Calculations on antiperovskite Ca3PbO [Pm-3m] with r²SCAN yield a band gap pressure coefficient of -22.4 meV/GPa, a calculated derivative of the band gap with respect to ln V of 1.30 eV, a calculated volume deformation potential of the minimum direct band gap of 1.30 eV and a bulk modulus of 58.0 GPa. With r²SCAN, we obtain for CaSiN$_2$ [P2$_1$/c, #14] a band gap pressure coefficient of 22.1 meV/GPa, a calculated derivative of the band gap with respect to ln V of -2.62 eV, a calculated volume deformation potential of the minimum direct band gap of -3.05 eV and a bulk modulus of 118 GPa. Calculations on BaAl$_4$O$_7$ [Pnma, #62] with r²SCAN yield a band gap pressure coefficient of 73.2 meV/GPa, a calculated derivative of the band gap with respect to ln V of -5.87 eV, a calculated volume deformation potential of the minimum direct band gap of -5.87 eV and a bulk modulus of 80.2 GPa. With r²SCAN, we obtain for Y$_3$Bi$_5$O$_{12}$ [I$\bar{4}$3m, #217] a band gap pressure coefficient of -21.0 meV/GPa, a calculated derivative of the band gap with respect to ln V of 1.46 eV, a calculated volume deformation potential of the minimum direct band gap of 1.56 eV and a bulk modulus of 69.8 GPa. Calculations on CaMo$_2$O$_4$ [Pnma, #62] with r2SCAN+U yield a band gap pressure coefficient of -8.3 meV/GPa, a calculated derivative of the band gap with respect to ln V of 1.37 eV, a calculated volume deformation potential of the minimum direct band gap of 1.37 eV, a relative change in magnetic moment per unit volumetric strain, (dM/M)/(dV/V) of 0.35 and a bulk modulus of 166 GPa. With r2SCAN+rVV10, we obtain for C20H15AuN2Sn [C2/c] a band gap pressure coefficient of -148 meV/GPa, a calculated derivative of the band gap with respect to ln V of 2.03 eV, a calculated volume deformation potential of the minimum direct band gap of 1.89 eV and a bulk modulus of 13.7 GPa. Calculations on BaVOF4 [Pca21] with r2SCAN+U yield a band gap pressure coefficient of -13.0 meV/GPa, a calculated derivative of the band gap with respect to ln V of 0.71 eV, a calculated volume deformation potential of the minimum direct band gap of 0.52 eV, a relative change in magnetic moment per unit volumetric strain, (dM/M)/(dV/V) of 0.19 and a bulk modulus of 55.0 GPa. With r2SCAN+U, we obtain for Ti$_2$VO$_5$ [C2/c, #15] a band gap pressure coefficient of -11.3 meV/GPa, a calculated derivative of the band gap with respect to ln V of 2.12 eV, a calculated volume deformation potential of the minimum direct band gap of 2.03 eV, a relative change in magnetic moment per unit volumetric strain, (dM/M)/(dV/V) of 0.34 and a bulk modulus of 188 GPa. Calculations on Cs$_2$PdH$_4$ [P4$_2$/mnm, #136] with r2SCAN+rVV10 yield a band gap pressure coefficient of 39.2 meV/GPa, a calculated derivative of the band gap with respect to ln V of -0.54 eV, a calculated volume deformation potential of the minimum direct band gap of -0.54 eV and a bulk modulus of 13.8 GPa. With r²SCAN, we obtain for Bi$_6$ZnO$_8$(SO$_4$)$_2$ [C2, #5] a band gap pressure coefficient of -13.8 meV/GPa, a calculated derivative of the band gap with respect to ln V of 0.71 eV, a calculated volume deformation potential of the minimum direct band gap of 2.60 eV and a bulk modulus of 51.7 GPa. With r2SCAN+rVV10, we obtain for C$_{16}$H$_{23}$N$_3$O$_6$ [P1, #1] a band gap pressure coefficient of -47.6 meV/GPa, a calculated derivative of the band gap with respect to ln V of 0.63 eV, a calculated volume deformation potential of the minimum direct band gap of 0.63 eV and a bulk modulus of 13.3 GPa. Calculations on Rb$_3$Sc(OH)$_6$ [R$\bar{3}$c, #167] with r²SCAN yield a band gap pressure coefficient of 142 meV/GPa, a calculated derivative of the band gap with respect to ln V of -3.66 eV, a calculated volume deformation potential of the minimum direct band gap of -3.66 eV and a bulk modulus of 25.8 GPa.